Computed values

| crystal | space group | system | method | remark | ionization potential (IP) [eV] |
|---|---|---|---|---|---|
| stannite-type Cu2HgGeTe4 | - | (100) face, 12.3 Å film | LDA | - | 4.89 |
| PbMnBr4 | P2/m | 2D sheet, 3 layers | HSE06+D3 | - | 7.23 |
| HgSbTeI | Cm | (010) face, 10.6 Å film | TASK | - | 5.02 |
| Zr2TiS3Se3 | Cm | 2D sheet, 1 layer | HSE06+D3 | - | 6.19 |
| Ba3MgGe2 | Ibam | (010) face, 15.3 Å film | HSE06 | - | 2.14 |
| Pb3SSe2 | C2/c | (010) surface, 19.2 Å film | PBEsol | - | 4.36 |
| ZrSnSe4 | P2/c | sheet, 2 layers | r2SCAN+D3(BJ) | - | 6.30 |
| SiGe | P4_122 | (001) face, 9.7 Å film, hydrogen-capped | HISS | - | 5.52 |
| AuGaTe3 | P-1 | (010) face, 12.8 Å film | r²SCAN | - | 4.70 |
| Sn4GeS5Se5 | - | 2D sheet | r²SCAN | doubtful | 6.61 |
| Te2As2S | R-3m | 2D sheet, 1 layer | MS-PBEl | - | 4.84 |
| Cd5ZnTe6 | P31m | (10-10) face, 6.8 Å film | HSE06 | - | 5.90 |